Calculated properties

interstitial O atom near the interface of a HfSiO$_4$ layer on Si(001), 0.8 Å into the Si from interface 2, the lower (001) face of Si against HfSiO4, bonded to 2 Si at charge 0, bonded to 1 Hf + 1 Si at charge -2 / r²SCAN (remark: one site in one model; one charge is only metastable; includes a wider rearrangement of the stack; the defect moves or rebonds away from this site; its depth differs with its charge; the same calculation in HSE06 missed its lab check) / (0/-2) charge transition level above the Si VBM 0.90 eV / (-1/-2) charge transition level above the Si VBM -0.25 eV
interstitial O atom near the interface of a SiO$_2$ layer on Si(111), 0.6 Å into Si from interface 1, 2 Si bonds at q = 0, 2 Si bonds at q = -2 / r²SCAN (remark: one site in one model; one charge is only metastable; its rebonding leaves an atom further out short of a bond; the same calculation in HSE06 missed its lab check) / (0/-1) charge transition level above the Si VBM 3.20 eV
nitrogen vacancy (V_N) in the vicinity of the Si$_3$N$_4$/Si(001) interface, z = 2.1 Å into amorphous Si$_3$N$_4$, with z = 0 at interface 1 / HSE06 (remark: one site in one model; one charge is only metastable; this method missed its lab check) / (0/-1) charge transition level above the Si VBM 1.36 eV
V_Si near the interface of ZrO$_2$/SiO$_2$ on Si(001), in Si, 7.2 Å from interface 1 (upper Si(001) face in contact with SiO$_2$), site coordinated by 4 Si / HSE06 (remark: one site in one model; a nearby site is lower; a lower state of another sort isn't counted; the defect moves or rebonds away from this site; this method missed its lab check) / (0/-1) charge transition level above the Si VBM 0.52 eV / trap depth below the Si conduction band, 0/-1 transition 0.61 eV / E$_t$ − E$_v$ (0/-1), a-SiO$_2$ 4.50 eV / E$_c$ − E(0/-1), amorphous SiO$_2$ 2.98 eV / E$_t$ − E$_v$ (0/-1), a-ZrO$_2$ 3.62 eV / E$_c$ − E(0/-1), amorphous ZrO$_2$ 1.44 eV